O6 Si2 Sn1 (C2)
functional: DFT-r2SCAN
volume per atom: 14.0 Å³ per atom

Ag1 F4 La1 (R-3m), neutral F self-interstitial, 24 atoms/cell
functional: DFT-PBEsol
remark: doubtful
net spin magnetic moment per cell: 1 Bohr magnetons
largest local magnetic moment (spin contribution): 0.265 Bohr magnetons

Ge3Si3N8 (Pm)
functional: DFT (LDA)
a-axis length: 7.785 angstrom
lattice parameter b: 2.983 angstrom
c-axis lattice parameter: 7.817 angstrom

alpha-quartz GeO2, neutral O vacancy defect, 27 atoms/cell
functional: DFT-PBEsol
mean outward relaxation of the nearest neighbours around the defect: -0.278 angstrom
max. displacement of host atoms: 0.364 angstrom

Sn2GeTe5Se, sheet
functional: DFT-r2SCAN
DOS within ~0.4 eV of E_F: 0.432 states/eV per atom
alloy formation energy referenced to the corresponding Sn2GeSe6 and Sn2GeTe6 sheets: 19.14 meV per atom

ordered SiSe0.5S1.5 (Cm)
functional: PBE+D3(BJ)
conduction-band effective mass: 0.85 mₑ

S3 Ti1, neutral Ti vacancy defect in a sheet, 32 atoms/cell
functional: DFT-HSE06
calculated widest band gap in the vicinity of the Fermi level: 0.614 eV
calculated HOMO-LUMO gap: 0.212 eV

Nb1 Si4 W1 (C2/m), (100)-oriented surface, slab thickness = 16.1 Å
functional: DFT-PBE
DOS within ~0.2 eV of E_F: 0.464 states/eV per atom

NaLiTaNbO6 (R3)
functional: SCAN
remark: doubtful: it includes the strain energy of another functional's geometry
E_form: -2.89 eV per atom

ordered Mg0.2Zn0.8S (R3m)
functional: DFT (LDA)
remark: doubtful: it includes the strain energy of another functional's geometry
E_form: -0.99 eV per atom

Mo3 S4 Se2, Cl atom occupying a S lattice site (site 3 of 4) in a sheet, 1/12 substitution
functional: PBE0@PBE
remark: doubtful
calculated widest band gap in the vicinity of the Fermi level: 1.525 eV

Al12 Nb1 Ta1 Ti2 (Pmmm), neutral Ta antisite on the Al site (site 1 of 6), 32 atoms per supercell, pure elements as reference
functional: optB88-vdW
remark: doubtful: it includes the strain energy of another functional's geometry
E_form: 0.90 eV

Ag2 Hg1 Sr1 (Cmcm), (001)-oriented surface, slab thickness = 15.1 Å
functional: RPBE
DOS within ~0.2 eV of E_F: 0.405 states/eV per atom

Pt1 S2 Se2 Sn1 (Pm), neutral Pt antisite on the S site (next to 1 Pt and 2 Sn), 24 atoms/cell
functional: HSE06@PBE
remark: doubtful: the cell, or its vacuum, may be too small for this result
calculated widest band gap in the vicinity of the Fermi level: 1.333 eV
calculated HOMO-LUMO gap: 1.333 eV

B2 ScAg, (110)-oriented surface, slab thickness = 12.2 Å
functional: DFT-PBEsol
remark: doubtful: it includes the strain energy of another functional's geometry
surface energy σ: 1.30 J/m2

Bi2 Cl1 O4 P1 Sb2 (Cm)
functional: DFT-PBE
volume per atom: 18.9 Å³ per atom

Ag1 Co1 Ga1 O3 (Pmn2_1), (100)-oriented surface, slab thickness = 4.0 Å
functional: r²SCAN+rVV10
DOS within ~0.2 eV of E_F: 0.265 states/eV per atom
spin polarization P close to the Fermi level: -71.23 %
largest local magnetic moment (spin contribution): 2.422 Bohr magnetons

Al1 As2 Ga2 Sb1 (Imm2), (100)-oriented surface, slab thickness = 8.3 Å
functional: PBE+D3(BJ)
ionisation energy: 4.75 eV

Fe1 N1 (I-4m2), Se atom occupying a N lattice site, biaxial ε_∥ = +2.4% on (001), 12.5% Se
functional: DFT-PBEsol
DOS within ~0.4 eV of E_F: 0.780 states/eV per atom
spin polarization P close to the Fermi level: -18.90 %
largest local magnetic moment (spin contribution): 0.785 Bohr magnetons

Hf1 S2 Se2 Sn1 (P2/m), 2D sheet, thickness 1 layer
functional: PET-OMAD-S+D3(BJ) (machine-learned potential)
cleavage energy E_cl: 0.57 J/m2

Ga6TeS2Se3, sheet
functional: DFT (LDA)
calculated E_g: 1.77 eV

C1 O2 V2 (I-4m2)
functional: PBE+D3(BJ)
volume per atom: 11.9 Å³ per atom

N3 Nb1 Ti2 (I4/mmm)
functional: DFT (LDA)
DOS within ~0.4 eV of E_F: 0.422 states/eV per atom

ordered Sn0.5Ge0.5O2 (Cmmm), (010)-oriented surface, slab thickness = 6.6 Å
functional: PW91
remark: doubtful: it includes the strain energy of another functional's geometry
surface energy σ: 0.82 J/m2

NiAs-type VP (P6_3/mmc), (10-10)-oriented surface, slab thickness = 10.7 Å
functional: DFT-PBE
remark: doubtful: it includes the strain energy of another functional's geometry
surface energy σ: 1.61 J/m2

Co1 Fe2 Mn1 (P4mm)
functional: PET-OMat-S (machine-learned potential)
compression modulus: 132 GPa

ordered In0.5Al0.5N (P3m1), (11-20)-oriented surface, slab thickness = 9.9 Å
functional: PBE+D3(BJ)
remark: doubtful: it includes the strain energy of another functional's geometry
surface energy σ: 1.64 J/m2

Cd2 Mg1 S4 Zn1 (Pm), neutral S vacancy defect (next to 3 Cd and 1 Mg), 32 atoms per supercell, pure elements as reference
functional: DFT-r2SCAN
E_form: 2.64 eV

Al1 Cu1 Ni1 (Cm), (010)-oriented surface, slab thickness = 4.1 Å
functional: EAM (force field)
surface energy σ: 1.66 J/m2

Cd1 Cr6 Ge1 (Pm-3), neutral Ge antisite on the Cd site, 32 atoms per supercell, pure elements as reference
functional: DFT-PBEsol
E_form: -2.78 eV

Fe2 K1 S3 (Cmcm), (110)-oriented surface, slab thickness = 20.0 Å
functional: DFT (LDA)
remark: doubtful
work function φ: 3.80 eV

WMo3S4Te4 (P3m1), Fe substituting for Mo (site 1 of 3), 1 in 9
functional: rVV10
remark: doubtful: the moment doesn't fit the electron count, so bands are partly filled on this k-mesh
calculated HOMO-LUMO gap: 0.000 eV